Relaxed structures from a DFT study of these cases:
- N on Si's site with added H near the interface of Si4O5N2 on Si(001)
- N on Si's site near the interface of Si4O5N2 on Si(001)

They can include metastable forms and reference structures, such as a clean host or a free molecule. Learned potentials proposed many of the starting structures, and made any amorphous part.

A periodic cell (H7N23O54Si153, charge -2), relaxed in r2SCAN:
237
Lattice="11.5491 0 0 0 11.5491 0 -0.5436 -0.5228 28.8671" pbc="T T T"
O 10.917 7.3 0.162
O 0.401 11.342 0.28
O 3.304 11.309 0.303
Si 10.306 11.414 0.496
Si 2.2 3.554 0.643
Si 9.303 3.838 0.57
O 5.141 6.023 0.575
Si 4.568 7.535 0.643
Si 4.945 11.249 0.623
Si 5.203 3.283 0.825
Si 9.473 7.449 1.011
Si 2.272 7.591 1.012
Si 1.849 11.345 1.11
Si 9.561 1.782 1.802
O 5.565 8.075 1.811
Si 5.471 5.241 2.027
Si 1.792 5.523 2.008
Si 9.553 9.582 1.963
Si 5.484 1.453 2.125
Si 1.839 1.821 2.216
Si 9.376 5.513 2.224
Si 5.537 9.661 2.284
Si 1.818 9.424 2.378
Si 7.581 1.715 3.252
Si 11.357 1.852 3.398
Si 7.384 5.608 3.405
Si 11.406 5.557 3.416
Si 7.615 9.651 3.393
Si 3.647 5.557 3.496
Si 11.34 9.454 3.516
Si 3.694 1.722 3.623
Si 3.691 9.562 3.738
Si 7.488 3.648 4.714
Si 7.496 7.605 4.706
Si 7.582 -0.064 4.819
Si 11.381 3.7 4.84
Si 11.353 7.492 4.812
Si 11.362 11.449 4.783
Si 3.696 3.684 4.908
Si 3.696 7.507 4.874
Si 3.642 11.447 5.049
Si 9.411 3.701 6.121
Si 9.406 7.523 6.137
Si 9.476 -0.101 6.194
Si 1.74 3.682 6.229
Si 5.644 3.673 6.207
Si 1.732 7.53 6.189
Si 5.639 7.552 6.188
Si 5.657 11.429 6.225
Si 1.667 -0.113 6.255
Si 9.452 1.823 7.543
Si 9.414 5.601 7.518
Si 1.707 9.474 7.536
Si 9.44 9.476 7.505
Si 1.72 1.788 7.613
Si 5.627 1.777 7.593
Si 1.74 5.62 7.579
Si 5.649 5.618 7.554
Si 5.615 9.481 7.554
Si 3.678 1.758 8.922
Si 7.548 1.778 8.931
Si 11.346 1.799 8.944
Si 3.696 5.633 8.92
Si 7.542 5.618 8.943
Si 11.338 5.614 8.915
Si 3.646 9.497 8.875
Si 7.541 9.488 8.911
Si 11.348 9.483 8.9
Si 3.661 -0.159 10.28
Si -0.193 -0.139 10.282
Si 7.527 -0.138 10.297
Si -0.162 3.695 10.319
Si 3.683 3.679 10.274
Si 7.508 3.684 10.299
Si -0.192 7.566 10.251
Si 3.658 7.592 10.254
Si 7.519 7.566 10.269
Si 1.73 -0.196 11.637
Si 5.592 -0.201 11.628
Si 9.436 3.649 11.633
Si 1.717 7.583 11.618
Si 9.452 7.621 11.621
Si 5.587 7.721 11.6
Si 9.449 -0.164 11.677
Si 1.791 3.658 11.685
Si 5.578 3.69 11.672
Si 9.481 5.631 12.847
Si 5.517 5.75 12.842
Si 5.546 1.704 13.007
Si 1.78 5.635 12.972
Si 1.867 9.467 12.999
Si 1.763 1.697 13.062
Si 9.44 1.752 13.062
Si 5.444 9.547 13.104
Si 9.426 9.497 13.103
Si 7.505 5.793 14.037
Si -0.201 5.464 14.252
Si -0.107 9.418 14.306
Si -0.177 1.696 14.442
Si 7.461 1.724 14.384
Si 3.707 5.824 14.366
Si 7.472 9.632 14.434
Si 3.684 1.584 14.478
H 3.197 9.357 14.688
Si 7.315 3.872 15.279
Si -0.101 7.399 15.525
Si 7.516 7.581 15.575
N 3.673 9.38 15.63
Si 3.613 3.781 15.701
Si -0.181 -0.273 15.788
Si -0.259 3.619 15.818
Si 7.615 -0.049 16.034
Si 3.723 11.114 16.004
Si 3.759 7.68 16.083
Si 9.066 3.874 16.733
Si 5.593 4.459 16.79
Si 9.487 7.11 16.753
Si 1.731 0.148 17.046
H 1.815 1.644 17.038
Si 1.719 4.371 17.043
Si 5.784 6.818 16.964
Si 1.699 6.897 16.961
Si 5.616 -0.1 17.362
Si 9.678 -0.052 17.45
N 9.295 5.444 17.403
O 8.307 2.783 17.79
O 6.021 3.947 18.341
O 1.319 7.82 18.294
O 5.457 10.09 18.348
N 5.652 1.334 18.435
N 9.755 7.648 18.416
O 10.245 1.112 18.519
O 1.974 3.708 18.547
O 6.327 6.944 18.52
O 9.455 10.253 18.487
Si 6.897 2.603 18.594
Si 9.707 6.019 18.932
Si 1.836 -0.063 19.369
Si 9.373 8.944 19.425
O 11.139 5.462 19.465
N 3.558 -0.118 19.643
O 3.412 8.66 19.602
Si 4.436 9.927 19.62
Si 1.799 8.368 19.722
Si 4.538 1.312 19.786
Si 7.153 7.049 19.897
Si 10.863 1.321 20.016
N 1.041 1.488 19.968
Si 1.918 3.036 20.019
N 7.793 8.659 20.046
O 7.398 2.317 20.107
N 8.505 5.919 20.131
N 1.188 9.985 20.097
N 3.481 2.522 20.568
O 1.365 7.099 20.736
O 7.543 -0.312 20.826
Si 0.451 5.7 20.822
O 10.357 9.03 20.777
O 10.594 0.002 20.912
O 10.139 2.503 20.88
O 5.391 9.683 20.912
O 1.327 4.292 20.978
H 6.164 6.81 20.951
Si 7.007 9.733 21.099
Si 7.041 1.183 21.23
Si -0.119 10.2 21.188
N 5.363 1.158 21.351
Si 9.025 5.636 21.729
N 10.755 5.854 22.04
H 2.889 0.53 22.096
Si 3.873 1.614 22.065
Si 9.254 2.663 22.249
O 8.63 4.15 22.239
O 7.995 1.649 22.453
O 8.116 6.679 22.579
O 7.342 9.268 22.634
O 0.503 10.39 22.692
Si 7.246 7.807 23.326
O 5.656 7.419 23.371
O 10.186 2.427 23.545
O 3.945 2.052 23.643
H 1.296 4.762 23.721
Si 10.965 6.155 23.721
O 10.802 7.743 24.068
Si 1.004 10.898 24.17
H 7.087 4.38 24.335
N 0.868 5.461 24.314
O 3.235 8.084 24.331
O 2.517 -0.067 24.37
O 9.663 5.529 24.481
O 0.069 0.566 24.669
Si 4.717 7.51 24.685
Si 3.585 1.043 24.908
Si 10.483 1.676 24.939
N 7.844 7.742 24.932
N 0.882 9.483 25.124
N 7.119 4.948 25.17
Si 8.393 6.082 25.327
Si 10.908 8.755 25.337
O 4.918 0.272 25.413
O 4.609 6.024 25.37
O 9.794 9.919 25.422
Si 2.203 8.504 25.536
O 9.202 0.924 25.588
N 5.383 8.619 25.818
O 10.972 2.807 25.972
Si 1.357 5.552 25.967
Si 7.063 8.829 26.038
N 7.275 10.551 26.019
O 3.035 1.954 26.128
Si 5.741 5.142 26.167
O 1.82 7.081 26.216
Si 8.902 11.018 26.236
O 2.488 4.474 26.39
Si 5.933 -0.083 26.65
O 2.967 9.391 26.637
O 10.882 7.917 26.715
N 5.104 3.67 26.787
Si 3.409 3.288 27.013
N 0.012 5.263 27.008
N 8.874 6.154 26.952
Si 4.455 9.103 27.168
O 6.492 1.297 27.292
Si -0.392 3.623 27.348
O 6.3 6.035 27.413
Si 10.464 6.515 27.429
O 7.455 8.382 27.556
O 9.232 11.012 27.824
Si 6.086 2.752 27.927
N 5.103 10.538 27.875
Si 7.631 6.796 27.958
O 0.742 2.83 28.17
O 4.364 7.88 28.2
O 9.91 3.606 28.339
O 7.451 3.441 28.45
H 1.213 7.319 28.523
N 3.199 2.984 28.721

A periodic cell (H7N23O54Si153, charge -2), relaxed in r2SCAN:
237
Lattice="11.5491 0 0 0 11.5491 0 -0.5436 -0.5228 28.8671" pbc="T T T"
O 10.902 7.297 0.158
O 3.284 11.331 0.308
O 0.382 11.36 0.292
Si 10.286 11.425 0.5
Si 9.29 3.844 0.57
O 5.123 6.028 0.583
Si 4.553 7.542 0.646
Si 4.926 11.255 0.621
Si 2.186 3.562 0.657
Si 5.186 3.285 0.831
Si 9.458 7.455 1.004
Si 2.255 7.601 1.016
Si 1.831 11.362 1.119
Si 9.543 1.793 1.813
O 5.541 8.082 1.822
Si 5.452 5.246 2.034
Si 1.777 5.535 2.019
Si 9.534 9.588 1.962
Si 5.464 1.456 2.133
Si 1.818 1.836 2.237
Si 9.36 5.523 2.225
Si 5.513 9.67 2.285
Si 1.799 9.436 2.382
Si 7.558 1.728 3.262
Si 11.33 1.872 3.421
Si 7.367 5.619 3.41
Si 11.384 5.573 3.426
Si 7.593 9.664 3.391
Si 3.632 5.569 3.506
Si 11.318 9.47 3.519
Si 3.678 1.733 3.637
Si 3.67 9.575 3.743
Si 7.459 3.662 4.725
Si 7.472 7.621 4.707
Si 7.556 -0.055 4.823
Si 11.331 7.511 4.818
Si 11.337 11.46 4.797
Si 3.674 3.698 4.921
Si 11.345 3.725 4.864
Si 3.676 7.522 4.88
Si 3.618 -0.092 5.059
Si 9.378 7.55 6.14
Si 5.633 -0.109 6.235
Si 9.445 -0.088 6.205
Si 1.715 3.701 6.238
Si 5.618 3.693 6.227
Si 9.363 3.731 6.152
Si 1.711 7.548 6.194
Si 5.616 7.571 6.194
Si 1.644 -0.102 6.267
Si 9.355 5.652 7.547
Si 9.411 9.492 7.522
Si 1.694 1.804 7.617
Si 5.599 1.787 7.605
Si 9.423 1.832 7.559
Si 1.713 5.641 7.584
Si 5.614 5.647 7.573
Si 1.686 9.486 7.551
Si 5.587 9.495 7.569
Si 3.648 1.773 8.931
Si 7.519 1.801 8.947
Si 11.299 5.633 8.899
Si 3.663 5.67 8.937
Si 3.623 9.507 8.897
Si 7.507 9.508 8.932
Si 11.324 9.493 8.91
Si 11.325 1.797 8.951
Si 7.482 5.7 8.998
Si 11.317 7.567 10.245
Si -0.184 -0.138 10.303
Si 3.628 -0.142 10.296
Si 7.519 -0.123 10.313
Si 3.66 3.704 10.267
Si 7.495 3.727 10.289
Si 11.347 3.714 10.288
Si 3.608 7.617 10.303
Si 7.418 7.654 10.382
Si 5.562 -0.092 11.633
Si 1.743 3.67 11.64
Si 9.418 3.653 11.627
Si 5.573 3.763 11.645
Si 1.651 7.614 11.643
Si 9.424 7.617 11.63
Si 9.452 -0.169 11.681
Si 1.728 11.314 11.692
Si 5.454 7.841 11.773
Si 1.72 5.624 12.942
Si 9.453 5.624 12.856
Si 5.493 5.783 12.866
Si 1.741 1.733 13.024
Si 5.549 1.821 12.996
Si 9.441 1.748 13.051
Si 1.972 9.43 13.084
Si 9.504 9.481 13.095
Si 5.574 9.817 13.331
Si 7.482 5.787 14.058
Si -0.229 5.424 14.254
Si 3.648 5.73 14.325
Si -0.036 9.396 14.311
Si -0.173 1.663 14.426
Si 7.476 1.714 14.37
Si 3.657 1.858 14.413
Si 7.616 9.643 14.51
N 4.593 10.265 14.585
Si 7.319 3.845 15.28
Si -0.12 7.363 15.515
Si 3.989 -0.134 15.617
Si 7.5 7.566 15.603
H 3.544 8.741 15.648
Si 3.582 3.832 15.725
Si -0.284 3.559 15.813
Si -0.105 11.252 15.785
Si 7.689 -0.024 16.057
Si 3.667 7.333 16.075
Si 9.063 3.844 16.739
Si 5.618 4.416 16.796
Si 9.48 7.075 16.751
Si 1.93 -0.029 16.897
H 2.042 1.474 16.98
Si 1.603 6.758 16.992
Si 5.774 6.756 16.981
Si 1.655 4.304 17.058
Si 5.634 -0.035 17.296
Si 9.741 -0.067 17.433
N 9.302 5.413 17.404
O 8.318 2.767 17.809
O 5.394 10.1 18.192
O 1.308 7.755 18.285
O 6.032 3.928 18.356
N 9.781 7.615 18.405
O 10.262 1.101 18.511
N 5.696 1.318 18.472
O 1.986 3.641 18.539
O 6.297 6.925 18.541
O 9.514 10.225 18.458
Si 6.916 2.592 18.625
Si 9.721 5.992 18.93
Si 1.877 -0.117 19.276
Si 9.414 8.923 19.403
O 11.146 5.425 19.467
O 3.425 8.633 19.525
Si 4.448 9.908 19.513
N 3.584 -0.137 19.62
Si 1.819 8.328 19.693
Si 4.564 1.28 19.798
N 1.073 1.425 19.906
Si 7.168 7.044 19.889
Si 10.897 1.284 20.001
Si 1.935 2.979 20.012
N 7.827 8.649 20.006
N 1.212 9.949 20.05
O 7.42 2.328 20.142
N 8.513 5.906 20.126
N 3.497 2.487 20.578
O 1.396 7.057 20.723
O 7.567 -0.321 20.808
Si 0.469 5.663 20.818
O 10.392 8.999 20.76
O 5.423 9.663 20.79
O 10.623 -0.032 20.896
O 10.187 2.466 20.881
O 1.332 4.242 20.966
H 6.196 6.832 20.965
Si 7.025 9.721 21.047
Si 7.063 1.167 21.239
Si -0.078 10.171 21.159
N 5.384 1.13 21.371
Si 9.034 5.617 21.722
N 10.767 5.838 22.036
H 2.916 0.486 22.1
Si 3.886 1.583 22.071
Si 9.284 2.64 22.238
O 8.652 4.125 22.218
O 8.034 1.616 22.458
O 8.117 6.653 22.579
O 7.32 9.242 22.589
O 0.547 10.361 22.666
Si 7.236 7.791 23.303
O 5.645 7.404 23.367
O 10.205 2.434 23.548
O 3.938 2.04 23.645
H 1.285 4.745 23.731
Si 10.963 6.146 23.716
O 10.793 7.734 24.066
Si 1.011 10.879 24.152
H 7.076 4.373 24.336
N 0.865 5.455 24.317
O 3.226 8.076 24.332
O 2.517 -0.08 24.379
O 9.658 5.521 24.477
O 0.061 0.541 24.637
Si 4.709 7.502 24.683
Si 3.579 1.037 24.912
Si 10.494 1.663 24.931
N 7.833 7.741 24.914
N 0.876 9.472 25.119
N 7.11 4.944 25.169
Si 8.386 6.08 25.315
Si 10.902 8.747 25.334
O 4.915 0.272 25.419
O 4.6 6.019 25.373
O 9.786 9.91 25.429
Si 2.195 8.494 25.537
O 9.209 0.919 25.585
N 5.375 8.617 25.813
O 10.997 2.781 25.976
Si 1.346 5.545 25.97
Si 7.057 8.829 26.023
N 7.268 10.553 26.016
O 3.028 1.947 26.134
Si 5.732 5.137 26.168
O 1.813 7.072 26.222
Si 8.898 11.016 26.235
O 2.475 4.466 26.396
O 2.958 9.382 26.64
Si 5.928 -0.083 26.654
O 10.878 7.908 26.712
N 5.093 3.667 26.793
N 8.863 6.155 26.943
Si 3.398 3.282 27.018
N -0.001 5.253 27.009
Si 4.45 9.1 27.166
O 6.485 1.296 27.304
Si -0.402 3.612 27.348
O 6.29 6.032 27.414
Si 10.452 6.509 27.425
O 7.448 8.381 27.542
O 9.219 11.019 27.826
Si 6.072 2.75 27.935
Si 7.621 6.797 27.948
N 5.091 10.537 27.876
O 0.72 2.829 28.194
O 4.362 7.881 28.203
O 9.882 3.593 28.318
O 7.428 3.449 28.467
H 1.193 7.325 28.527
N 3.182 2.986 28.729

A periodic cell (H7N23O54Si153, charge -2), relaxed in r2SCAN:
237
Lattice="11.5491 0 0 0 11.5491 0 -0.5436 -0.5228 28.8671" pbc="T T T"
O 10.911 7.296 0.159
O 0.393 11.345 0.287
O 3.299 11.316 0.311
Si 10.298 11.416 0.494
Si 9.298 3.84 0.564
O 5.14 6.023 0.584
Si 4.565 7.535 0.648
Si 4.941 11.249 0.624
Si 2.193 3.56 0.657
Si 5.194 3.283 0.83
Si 9.467 7.45 1.004
Si 2.267 7.589 1.015
Si 1.842 11.348 1.113
Si 9.554 1.784 1.8
O 5.554 8.073 1.825
Si 5.466 5.239 2.035
Si 1.786 5.525 2.021
Si 9.546 9.581 1.959
Si 5.477 1.452 2.129
Si 1.832 1.823 2.224
Si 9.372 5.515 2.219
Si 5.528 9.661 2.287
Si 1.811 9.424 2.378
Si 7.576 1.713 3.252
Si 11.345 1.85 3.4
Si 7.384 5.605 3.409
Si 11.394 5.558 3.423
Si 7.609 9.651 3.39
Si 3.643 5.556 3.504
Si 11.33 9.454 3.513
Si 3.688 1.717 3.628
Si 3.682 9.562 3.74
Si 7.485 3.643 4.715
Si 7.49 7.606 4.704
Si 7.573 -0.066 4.818
Si 11.363 3.694 4.842
Si 11.344 7.496 4.811
Si 11.352 11.447 4.784
Si 3.688 3.679 4.912
Si 3.689 7.508 4.877
Si 3.632 11.444 5.055
Si 9.398 3.689 6.141
Si 9.396 7.528 6.138
Si 9.465 -0.103 6.195
Si 1.724 3.675 6.22
Si 5.642 3.665 6.202
Si 1.722 7.531 6.187
Si 5.633 7.552 6.186
Si 5.65 11.425 6.226
Si 1.655 11.433 6.257
Si 5.645 5.613 7.542
Si 9.403 5.607 7.519
Si 1.697 9.471 7.539
Si 9.43 9.48 7.51
Si 1.703 1.787 7.61
Si 5.621 1.772 7.593
Si 9.438 1.801 7.572
Si 1.724 5.613 7.564
Si 5.605 9.478 7.557
Si 3.666 1.771 8.903
Si 3.684 5.616 8.885
Si 7.533 5.617 8.941
Si 11.328 5.608 8.908
Si 3.636 9.495 8.875
Si 7.528 9.486 8.916
Si 11.339 9.483 8.905
Si 7.526 1.76 8.957
Si 11.344 1.783 8.965
Si 3.645 7.559 10.217
Si 11.329 7.561 10.241
Si 7.51 -0.163 10.333
Si 11.353 -0.159 10.315
Si 3.643 -0.135 10.258
Si -0.175 3.696 10.315
Si 3.677 3.683 10.267
Si 7.507 3.686 10.297
Si 7.53 7.567 10.271
Si 5.537 -0.126 11.647
Si 9.431 3.642 11.637
Si 1.706 7.535 11.576
Si 9.447 7.613 11.641
Si 5.569 7.657 11.561
Si 9.442 -0.179 11.698
Si 1.749 -0.144 11.662
Si 1.777 3.663 11.669
Si 5.58 3.705 11.66
Si 9.465 5.618 12.862
Si 5.516 5.735 12.858
Si 2.046 9.433 12.922
Si 5.535 1.77 13.034
Si 1.749 5.621 12.962
Si 5.254 9.514 12.996
Si 9.445 1.744 13.066
Si 1.782 1.75 13.085
Si 9.431 9.484 13.125
N 3.646 9.23 13.339
Si 7.493 5.779 14.066
Si -0.217 5.441 14.261
Si 3.676 5.787 14.336
Si -0.172 1.677 14.444
Si 7.473 1.706 14.379
Si -0.003 9.421 14.356
Si 3.69 1.802 14.521
Si 7.357 9.632 14.49
Si 7.317 3.84 15.292
Si -0.106 7.375 15.534
Si 7.483 7.567 15.606
Si 3.825 -0.189 15.741
Si 3.587 3.862 15.719
Si -0.114 -0.268 15.829
Si -0.274 3.588 15.833
H 3.658 8.886 15.829
Si 7.592 -0.028 16.062
Si 3.709 7.411 16.087
Si 9.059 3.86 16.755
Si 5.613 4.421 16.807
Si 9.476 7.103 16.755
Si 1.864 0.211 16.978
H 1.678 1.703 17.046
Si 5.782 6.749 16.997
Si 1.637 6.804 17.005
Si 1.675 4.347 17.075
Si 5.526 0.022 17.297
Si 9.695 -0.044 17.446
N 9.291 5.439 17.407
O 8.313 2.788 17.831
O 5.363 10.159 18.232
O 1.31 7.814 18.282
O 6.033 3.953 18.37
N 9.761 7.644 18.41
O 10.246 1.115 18.529
N 5.683 1.35 18.513
O 9.476 10.252 18.474
Si 6.908 2.612 18.65
O 1.993 3.703 18.569
O 6.3 6.939 18.552
Si 9.708 6.019 18.935
Si 1.86 -0.039 19.324
Si 9.39 8.949 19.415
O 11.139 5.463 19.47
O 3.408 8.681 19.56
Si 4.429 9.957 19.552
N 3.562 -0.092 19.678
Si 1.802 8.384 19.699
Si 4.553 1.324 19.83
Si 7.157 7.064 19.907
Si 10.874 1.325 20.021
N 1.049 1.493 19.961
Si 1.927 3.036 20.042
N 7.809 8.671 20.03
N 1.187 10.005 20.049
N 8.506 5.928 20.136
O 7.412 2.358 20.169
N 3.486 2.536 20.609
O 1.369 7.114 20.725
O 7.552 -0.292 20.836
Si 0.458 5.713 20.821
O 10.376 9.033 20.766
O 5.407 9.694 20.825
O 10.605 0.009 20.924
O 10.153 2.506 20.89
O 1.329 4.303 20.989
H 6.184 6.843 20.979
Si 7.01 9.749 21.07
Si -0.098 10.207 21.166
Si 7.046 1.197 21.264
N 5.369 1.17 21.404
Si 9.028 5.641 21.731
N 10.758 5.867 22.04
H 2.889 0.542 22.129
Si 3.871 1.627 22.098
O 8.639 4.156 22.244
Si 9.264 2.669 22.255
O 8.015 1.647 22.486
O 8.117 6.68 22.587
O 7.314 9.267 22.612
O 0.539 10.374 22.672
Si 7.235 7.812 23.314
O 5.647 7.415 23.374
O 10.198 2.449 23.554
O 3.93 2.07 23.678
H 1.315 4.794 23.71
Si 10.963 6.16 23.72
O 10.792 7.747 24.071
Si 1.009 10.89 24.156
H 7.08 4.386 24.333
N 0.864 5.465 24.317
O 3.228 8.085 24.338
O 2.516 -0.071 24.389
O 9.663 5.533 24.485
O 0.059 0.551 24.64
Si 4.71 7.51 24.687
Si 3.576 1.046 24.926
Si 10.493 1.674 24.932
N 7.835 7.751 24.924
N 0.878 9.483 25.124
N 7.112 4.952 25.17
Si 8.387 6.09 25.318
Si 10.904 8.757 25.337
O 4.913 0.277 25.427
O 4.6 6.026 25.377
O 9.788 9.92 25.427
Si 2.196 8.502 25.543
O 9.209 0.93 25.592
N 5.377 8.621 25.82
O 11.004 2.788 25.975
Si 1.351 5.552 25.968
Si 7.058 8.835 26.032
N 7.271 10.558 26.02
O 3.026 1.945 26.157
Si 5.735 5.143 26.167
O 1.818 7.079 26.226
Si 8.9 11.024 26.233
O 2.479 4.472 26.398
O 2.959 9.386 26.649
Si 5.931 -0.079 26.656
O 10.88 7.918 26.717
N 5.096 3.672 26.794
N 8.866 6.161 26.946
Si 3.401 3.288 27.022
N 0.003 5.261 27.006
Si 4.452 9.103 27.171
O 6.491 1.299 27.305
Si -0.395 3.619 27.345
O 6.292 6.036 27.416
Si 10.456 6.516 27.423
O 7.448 8.386 27.552
O 9.226 11.017 27.825
Si 6.076 2.754 27.932
N 5.1 10.538 27.88
Si 7.623 6.801 27.951
O 0.726 2.837 28.194
O 4.367 7.885 28.211
O 9.887 3.595 28.314
O 7.432 3.451 28.467
H 1.206 7.311 28.526
N 3.189 2.992 28.734

A periodic cell (H7N23O54Si153, charge -1, net moment 1 μB), relaxed in r2SCAN:
237
Lattice="11.5491 0 0 0 11.5491 0 -0.5436 -0.5228 28.8671" pbc="T T T"
O 10.914 7.301 0.167
O 0.394 11.344 0.29
O 3.3 11.315 0.311
Si 10.299 11.415 0.494
Si 2.196 3.554 0.641
Si 9.299 3.842 0.57
O 5.137 6.024 0.579
Si 4.564 7.536 0.645
Si 4.942 11.249 0.621
Si 5.2 3.282 0.823
Si 9.469 7.449 1.009
Si 2.267 7.592 1.01
Si 1.844 11.347 1.113
Si 9.556 1.785 1.803
O 5.554 8.072 1.824
Si 5.464 5.239 2.027
Si 1.786 5.524 2.006
Si 9.546 9.582 1.961
Si 5.479 1.453 2.126
Si 1.833 1.824 2.219
Si 9.37 5.515 2.226
Si 5.529 9.661 2.283
Si 1.812 9.423 2.378
Si 7.575 1.716 3.252
Si 11.349 1.856 3.4
Si 7.377 5.609 3.405
Si 11.399 5.559 3.415
Si 7.609 9.652 3.39
Si 3.64 5.558 3.494
Si 11.332 9.456 3.514
Si 3.689 1.722 3.622
Si 3.683 9.563 3.738
Si 7.479 3.649 4.711
Si 7.488 7.606 4.702
Si 7.574 -0.063 4.815
Si 11.371 3.703 4.841
Si 11.346 7.494 4.807
Si 11.354 11.451 4.781
Si 3.688 3.685 4.904
Si 3.688 7.508 4.871
Si 3.633 11.448 5.048
Si 9.397 3.703 6.124
Si 9.397 7.524 6.132
Si 9.467 -0.099 6.191
Si 1.734 3.682 6.224
Si 5.634 3.674 6.203
Si 1.724 7.53 6.185
Si 5.631 7.553 6.183
Si 5.649 11.432 6.221
Si 1.658 -0.111 6.252
Si 9.441 1.821 7.547
Si 5.638 5.62 7.55
Si 9.402 5.607 7.523
Si 1.695 9.475 7.53
Si 5.607 9.483 7.546
Si 9.433 9.477 7.496
Si 1.709 1.79 7.608
Si 5.616 1.778 7.589
Si 1.731 5.62 7.573
Si 3.667 1.765 8.914
Si 7.534 1.782 8.932
Si 11.339 1.802 8.942
Si 3.686 5.629 8.911
Si 7.526 5.618 8.946
Si 11.331 5.611 8.91
Si 3.637 9.499 8.863
Si 7.531 9.489 8.901
Si 11.338 9.484 8.893
Si 3.634 7.592 10.239
Si 11.346 7.565 10.238
Si 3.635 -0.155 10.265
Si 7.526 -0.143 10.291
Si 11.342 -0.139 10.274
Si -0.168 3.696 10.318
Si 3.674 3.68 10.273
Si 7.504 3.685 10.302
Si 7.52 7.575 10.267
Si 1.714 -0.185 11.633
Si 5.567 -0.148 11.61
Si 9.434 3.648 11.633
Si 1.702 7.577 11.612
Si 9.45 7.613 11.62
Si 5.565 7.671 11.582
Si 9.443 -0.155 11.677
Si 1.785 3.66 11.686
Si 5.57 3.689 11.669
Si 9.484 5.627 12.85
Si 5.515 5.73 12.861
Si 5.543 1.723 13.027
Si 1.775 5.633 12.974
Si 1.853 9.469 12.976
Si 5.615 9.549 13.013
Si 1.76 1.702 13.064
Si 9.441 1.756 13.066
Si 9.442 9.496 13.083
Si 7.51 5.788 14.04
Si -0.201 5.464 14.257
Si -0.095 9.422 14.319
Si -0.174 1.7 14.447
Si 7.467 1.726 14.389
Si 3.701 5.814 14.371
Si 3.678 1.59 14.485
Si 7.511 9.625 14.482
H 3.321 9.358 14.584
Si 7.316 3.873 15.287
Si -0.099 7.399 15.529
N 3.79 9.38 15.523
Si 7.52 7.56 15.591
Si 3.613 3.78 15.711
Si -0.173 -0.266 15.795
Si -0.257 3.621 15.825
Si 3.742 11.105 15.987
Si 7.617 -0.032 16.052
Si 3.777 7.687 16.059
Si 9.069 3.872 16.74
Si 5.595 4.456 16.799
Si 9.497 7.106 16.767
H 1.869 1.611 17.019
Si 5.782 6.815 16.98
Si 1.71 6.916 16.96
Si 1.748 0.117 17.05
Si 1.723 4.377 17.052
Si 5.613 -0.099 17.372
N 9.3 5.442 17.408
Si 9.687 -0.055 17.46
O 8.306 2.777 17.786
O 6.025 3.944 18.344
O 1.329 7.837 18.288
O 5.453 10.085 18.342
N 5.652 1.334 18.436
N 9.761 7.644 18.423
O 10.249 1.112 18.518
O 1.978 3.706 18.546
O 6.324 6.943 18.53
O 9.457 10.245 18.482
Si 6.9 2.599 18.601
Si 9.709 6.014 18.943
Si 1.842 -0.067 19.38
Si 9.376 8.941 19.433
O 11.143 5.458 19.466
N 3.564 -0.119 19.641
O 3.416 8.658 19.601
Si 4.44 9.925 19.624
Si 1.804 8.369 19.729
Si 4.541 1.313 19.794
Si 7.154 7.048 19.909
Si 10.867 1.321 20.02
N 1.046 1.485 19.962
Si 1.923 3.034 20.023
N 7.795 8.657 20.047
O 7.404 2.312 20.109
N 8.504 5.915 20.136
N 1.192 9.985 20.104
N 3.485 2.522 20.57
O 1.367 7.095 20.729
O 7.547 -0.313 20.823
Si 0.452 5.696 20.827
O 10.362 9.029 20.779
O 10.596 -0.001 20.907
O 10.144 2.503 20.879
O 5.396 9.683 20.911
O 1.329 4.288 20.977
H 6.161 6.811 20.959
Si 7.012 9.733 21.104
Si 7.047 1.181 21.235
Si -0.117 10.2 21.197
N 5.368 1.159 21.354
Si 9.026 5.634 21.737
N 10.757 5.855 22.042
H 2.895 0.529 22.096
Si 3.878 1.615 22.073
O 8.633 4.147 22.24
Si 9.261 2.662 22.253
O 8.003 1.646 22.455
O 8.114 6.681 22.577
O 7.347 9.268 22.637
O 0.503 10.395 22.697
Si 7.246 7.807 23.331
O 5.656 7.423 23.372
O 10.195 2.426 23.545
O 3.948 2.052 23.647
H 1.286 4.75 23.733
Si 10.966 6.156 23.725
O 10.802 7.743 24.071
Si 1.004 10.9 24.178
H 7.087 4.374 24.341
N 0.869 5.462 24.318
O 3.233 8.086 24.334
O 2.518 -0.067 24.371
O 9.66 5.528 24.479
O 0.071 0.567 24.678
Si 4.715 7.51 24.686
Si 3.585 1.043 24.912
Si 10.484 1.676 24.942
N 7.843 7.741 24.936
N 0.881 9.483 25.129
N 7.118 4.946 25.174
Si 8.393 6.079 25.33
Si 10.907 8.755 25.341
O 4.918 0.273 25.417
O 4.607 6.024 25.37
O 9.793 9.92 25.424
Si 2.202 8.504 25.54
O 9.2 0.925 25.587
N 5.382 8.618 25.821
O 10.966 2.811 25.975
Si 1.356 5.553 25.971
Si 7.062 8.828 26.041
N 7.273 10.551 26.021
O 3.033 1.954 26.131
Si 5.738 5.142 26.167
O 1.819 7.082 26.221
Si 8.9 11.019 26.234
O 2.486 4.475 26.396
O 2.965 9.39 26.643
Si 5.933 -0.082 26.652
O 10.879 7.918 26.719
N 5.102 3.67 26.789
Si 3.407 3.287 27.013
N 0.011 5.264 27.014
N 8.873 6.152 26.956
Si 4.455 9.104 27.169
O 6.493 1.296 27.297
Si -0.395 3.625 27.351
O 6.296 6.034 27.416
Si 10.462 6.516 27.432
O 7.454 8.381 27.559
O 9.229 11.017 27.825
Si 6.085 2.752 27.925
N 5.101 10.539 27.878
Si 7.627 6.795 27.956
O 0.735 2.828 28.174
O 4.366 7.886 28.209
O 9.909 3.611 28.347
O 7.446 3.444 28.455
H 1.206 7.323 28.523
N 3.195 2.983 28.724
